{"compound": "SnHg₄SeTe₄", "space_group": "No. 160", "method": "LDA", "cell volume per atom [Å³ per atom]": 26}
{"compound": "CdGeNP", "space_group": "No. 156", "method": "PBE0", "theoretical Eg (direct) [eV]": 1.788}
{"compound": "KNaS", "space_group": "No. 62", "method": "PBEsol", "cell volume per atom [Å³ per atom]": 24}
{"compound": "MoTe₂", "system": "two-dimensional crystal, ε_biax = -0.5% in plane", "method": "HSE06", "IP [eV]": 5.2}
{"compound": "CuAlTe₂", "system": "two-dimensional crystal, +6% in-plane uniaxial strain perpendicular to the shortest lattice vector", "method": "optB88-vdW", "hole conductivity effective mass (directional harmonic mean) [m0]": 0.417, "strain-induced change in total energy [meV atom⁻¹]": 22.67, "uniaxial membrane stress (negative in compression) [N/m]": 2.728}
{"compound": "SrPbO3", "space_group": "Imma", "method": "SevenNet-0 (machine-learned potential)", "GH [GPa]": 41.93, "aggregate Young's modulus Y (VRH) [GPa]": 110.6, "energy relative to the Cmcm phase [meV atom⁻¹]": 7.23, "νH": 0.319, "polycrystalline longitudinal sound velocity [km/s]": 4.632, "vt (polycrystal) [km/s]": 2.388}
{"compound": "Nb₂SeS", "space_group": "No. 187", "method": "MACE-MPA-0 (machine-learned potential)", "remark": "without LO-TO splitting", "highest optical phonon frequency at Γ [cm-1]": 334}
{"compound": "MoReTe₄", "system": "two-dimensional crystal", "method": "PBEsol", "WF [eV]": 4.4}